DFT results

* Pb6SeTe5 (P-3m1), (10-10) surface, 7.8 Å film: DFT (PBEsol) γ_surf 0.42 J/m^2
* L12-ordered Fe₃Pt(111) surface, 6.5 Å thick layer: EAM (force field) γ_surf 2.09 J/m^2
* layered LiCoO2 (R-3m), (11-20) surface, 7.0 Å film: DFT (PBE) (remark: doubtful: it includes the strain energy of another functional's geometry) γ_surf 2.21 J/m^2
* hafnium titanate(100) surface (#4), 9.7 Å thick layer: AM05 (remark: doubtful: it includes the strain energy of another functional's geometry) γ_surf 1.35 J/m^2
* InScO₃(11-20) surface (#161), 5.4 Å thick layer: DFT (PBEsol) γ_surf 1.26 J/m^2
* chalcopyrite silver gallium sulfide(110) surface (#122), 8.2 Å thick layer: DFT (PBEsol) (remark: doubtful: it includes the strain energy of another functional's geometry) γ_surf 0.43 J/m^2
* cubic silicon diphosphide(001) surface, 5.7 Å thick layer: DFT (r2SCAN) (remark: doubtful: it includes the strain energy of another functional's geometry) γ_surf 0.52 J/m^2
* CaMnCoP₂(100) surface (#119), 5.7 Å thick layer: PET-OMat-S (machine-learned potential) γ_surf 1.51 J/m^2
* Ni (Fm-3m), (111) surface, 5.9 Å film: revPBE (remark: doubtful: it includes the strain energy of another functional's geometry) γ_surf 1.68 J/m^2; vs lab value: Ni (Fm-3m): mean surface energy = 2.385 J/m² (high temperature, printed temperature unit doubtful)
* MoAl12 (Im-3), (001) surface, 11.3 Å film: DFT-LDA (remark: doubtful: it includes the strain energy of another functional's geometry) γ_surf 1.44 J/m^2
* LaAgO₂(11-20) surface (#166), 7.7 Å thick layer: PBE+D3 (remark: doubtful: it includes the strain energy of another functional's geometry) γ_surf 0.88 J/m^2
* Au3Cd2 (C2/m), (001) surface, 4.7 Å film: DFT (PBEsol) γ_surf 0.88 J/m^2
* HfTiSi₂(010) surface (#11), 7.3 Å thick layer: SevenNet-l3i5 (machine-learned potential) γ_surf 1.89 J/m^2
* Ta₂AsP(010) surface (#44), 6.8 Å thick layer: DFT-LDA (remark: doubtful: it includes the strain energy of another functional's geometry) γ_surf 2.83 J/m^2
* theta-tantalum nitride(11-20) surface, 7.4 Å thick layer: DFT (PBE) γ_surf 3.08 J/m^2
* wurtzite boron nitride(10-10) surface, 6.6 Å thick layer: vdW-DF2 (remark: doubtful: it includes the strain energy of another functional's geometry) γ_surf -0.89 J/m^2
* GeSiO₄(110) surface (#20), 10.2 Å thick layer: RPBE (remark: doubtful: it includes the strain energy of another functional's geometry) γ_surf 0.88 J/m^2
* CoAgAl2 (P4/mmm), (110) surface, 6.1 Å film: DFT (PBEsol) γ_surf 1.67 J/m^2
* CoPtCu5 (Cm), (010) surface, 5.2 Å film: PET-OMat-S (machine-learned potential) γ_surf 1.74 J/m^2
* CdO (F-43m), (110) surface, 7.2 Å film: DFT (PBE) (remark: doubtful: it includes the strain energy of another functional's geometry) γ_surf 0.71 J/m^2; vs lab value: CdO (Fm-3m): mean surface energy = 0.5 J/m² (rough surface enthalpy from heat of dissolution of powder, heat of solution calorimetry)
* L10 NiPt(110) surface, 13.3 Å thick layer: vdW-DF-cx γ_surf 2.80 J/m^2
* InScZnO₄(11-20) surface (#160), 6.8 Å thick layer: MACE-MPA-0 (machine-learned potential) γ_surf 0.98 J/m^2
* TaNbAsP(100) surface (#44), 10.1 Å thick layer: PET-MAD-S 1.6 (machine-learned potential) γ_surf 2.48 J/m^2
* stishovite (silica) (#136), (100) slab, 8.5 Å thick layer: non-SCC DFTB (tight binding) γ_surf 0.87 J/m^2; vs lab value: SiO2 (amorphous): mean surface energy = 0.259 J/m² (296 K, surface enthalpy, dried precipitated silica gel, heat of solution calorimetry)
* CaCd2As2 (P-3m1), (11-20) surface, 8.7 Å film: DFT (r2SCAN) (remark: doubtful: it includes the strain energy of another functional's geometry) γ_surf 0.73 J/m^2
* LiRhAl₂(110) surface (#225), 10.6 Å thick layer: DFT (PBE) (remark: doubtful: it includes the strain energy of another functional's geometry) γ_surf 1.31 J/m^2
* niobium diarsenide(100) surface (#12), 16.4 Å thick layer: DFT (PBE) γ_surf 1.43 J/m^2
* dimolybdenum nitride(11-20) surface (#166), 5.8 Å thick layer: PET-OMAD-S (machine-learned potential) γ_surf 3.16 J/m^2
* In₆PSb₅(10-10) surface (#164), 7.3 Å thick layer: PET-OMAD-S (machine-learned potential) γ_surf 0.44 J/m^2
* VWSi₄(010) surface (#65), 3.9 Å thick layer: r²SCAN+rVV10 (remark: doubtful: it includes the strain energy of another functional's geometry) γ_surf 2.65 J/m^2
* ZrPtSi(001) surface (#62), 11.3 Å thick layer: MACE-MPA-0+D3(BJ) (machine-learned potential) γ_surf 2.81 J/m^2
* HfZrN₂(11-20) surface (#187), 7.9 Å thick layer: vdW-DF-cx (remark: doubtful: it includes the strain energy of another functional's geometry) γ_surf 3.16 J/m^2